First-principles data

Task: estimate the r2SCAN result for the Al_Cu-H_i pair in Cu (space group Fm-3m) (separated by 3.14 Å, 3 host atoms adjacent to both, 6 Cu around H, 108-site supercell).
Answer: relaxation volume change ΔV_rel on pairing 0.0 Å^3, maximum displacement d_max of the host atoms 0.05 Å, partial charge on aluminum from Bader analysis 1.74 e, nearest Al–Cu separation 2.53 Å, off-center displacement of Al 0.03 Å and partial charge on hydrogen from Bader analysis -0.28 e

Task: estimate the r2SCAN result for the Ru_Al-H_i pair in Al (space group Fm-3m) (separated by 3.33 Å, 2 host atoms adjacent to both, 4 Al around H, 108-site supercell).
Answer: relaxation volume change ΔV_rel on pairing -0.2 Å^3, maximum displacement d_max of the host atoms 0.14 Å, partial charge on ruthenium from Bader analysis -3.20 e, nearest Ru–Al separation 2.73 Å, off-center displacement of Ru 0.01 Å and partial charge on hydrogen from Bader analysis -1.16 e